DFT-PBEsol predicts that CuAl5 [P4/mmm] has a volume per atom of 15.2 A^3/atom.
DFT-PBEsol predicts that Zr5NO2 [C2/c] has a K0 of 187 GPa.
HISS predicts that the (101) facet of Sr6Sb3O2 [I4/mmm] (slab thickness = 9.7 Å) has a calculated Eg of 0.00 eV.
MS-PBEl gives the (110) facet of cobalt ditelluride [C2/m] (slab thickness = 10.0 Å) (remark: doubtful: it includes the strain energy of another functional's geometry) a surface energy σ of 0.76 J/m2.
DFT-PBEsol predicts that the (110) surface of VNi [P4/mmm] (5.3 Å film) has a D(E) averaged from about 0.2 eV below to about 0.2 eV above EF of 1.086 states/eV per atom.
DFT-r2SCAN gives AgCu2AsSe3S [Cm] a volume per atom of 21.9 A^3/atom.
DFT (LDA) predicts that Zr3Co2Cu3 [P-62m] has a D(E) averaged from about 0.2 eV below to about 0.2 eV above EF of 0.953 states/eV per atom.
DFT-PBEsol gives NiTa2S6 [C2/m] a D(E) averaged from about 0.2 eV below to about 0.2 eV above EF of 0.165 states/eV per atom.
DFT-HSE06 gives the (001) surface of SnGe2 [Imma] (6.0 Å film, hydrogen-capped) a calculated Eg of 1.37 eV.
HSEsol predicts that the (010) facet of KRuPb2O6 [P2_1/c] (slab thickness = 12.5 Å) has a calculated Eg of 0.00 eV.
LDA (VWN) gives Pt substituting for Ru (site 5 of 8) in Ru4IrNi2 [P3m1] (12.5% Pt) a D(E) averaged from about 0.4 eV below to about 0.4 eV above EF of 1.231 states/eV per atom.
DFT-PBEsol gives the (100) surface of La3IrPt2 [C2/m] (6.9 Å film) (remark: doubtful) a D(E) averaged from about 0.2 eV below to about 0.2 eV above EF of 0.759 states/eV per atom.